r2SCAN gives Cs2AmO2F4 [C2/m] an electron effective mass m_n* (density of states) of 14 m₀, a N_c at room temperature of 1.4e+21 per cm³, an energy distance to the next-lowest conduction band with the same spin orientation of 0.40 eV, an energy distance to the bottom of the conduction band of opposite spin of 0.91 eV, an effective hole mass of 22 m₀ and an effective hole mass for density of states calculations of 12 m₀.
r2SCAN predicts that Tl2Cr3O12 [Pbcn] has a hull distance of 15 meV atom⁻¹, a cohesive energy (E_coh) of 4.32 eV per atom, a crystal density of 5.06 g/cm3 and a formation energy with SOC of -1.440 eV per atom.
r²SCAN+rVV10 gives Tl2BaPuCl8 [P2/m] an effective mass m_n* for electrons 3° away from the a axis of 3.4 m₀ and an electron effective mass m_e* at 3° from the (001) normal of 21 m₀.
r²SCAN+U shifted to the HSE06 gap predicts that K2VF5 [Immm] has a direct absorption onset at α = 1 μm⁻¹ of 6.31 eV, a theoretical E_onset − E_g of 2.57 eV, a direct absorption onset at α = 10 μm⁻¹ of 6.34 eV, an α at 589 nm (direct transitions only) of 0.00 per μm and an ideal PCE at 0.5 μm absorber thickness (direct transitions only) of 0.0 %.